Computed values

## bare (100) face of TiN, reaction [C6H6N]* + SiH3(NSi2H6) → NSi2H6* + [C6H6N]SiH3* at a full inhibitor layer of aniline (bound by aniline → C6H6N* + ½ H2; 4.5 per nm²), less one molecule per cell,, 1.78 nm² cell
rev-vdW-DF2//r2SCAN+rVV10 results
remark: not checked against measurements
E(adsorbed products) − E(separated reactants): 0.07 eV

## a-HfO$_{2}$ (6.7 OH/nm²), diethylzinc adsorbed on a full inhibitor layer of butanethiol (bound by BuSH + OH* → C4H9S* + H2O; 3.3 per nm²), less one molecule per cell,, 1.19 nm² cell
transition-state theory on optB88-vdW//r2SCAN+rVV10 results
remark: not checked against measurements; one patch of a glass that a learned potential made; with estimated vibrations
activation energy of non-dissociative desorption at 250 °C (Arrhenius): 0.68 eV
log10 k$_{des}$ (k$_{des}$ in s⁻¹) for desorption of the intact molecule at 150 °C: 8.9
log10 k$_{des}$ (k$_{des}$ in s⁻¹) for desorption of the intact molecule at 250 °C: 10.5
log10 k$_{des}$ (k$_{des}$ in s⁻¹) for desorption of the intact molecule at 350 °C: 11.5